{"compound": "methylated a-SiO2 representing SiOCH, with surface densities of 2.8 nm⁻² for Si-CH3 and 1.4 nm⁻² for OH", "system": "reaction O-H* + PCl3 → O-PCl2* + HCl, 1.45 nm² cell, gas at 10 Pa", "method": "transition-state theory on ωB97M-V//r2SCAN+rVV10", "remark": "not checked against measurements; one patch of a glass that a learned potential made; the slab may have a lower form", "−kB d ln k_des/d(1/T) of the gaseous product at 250 °C [eV]": 0.19, "log10 of the rate coefficient for desorption of the gaseous product in s⁻¹ at 250 °C": 12.2}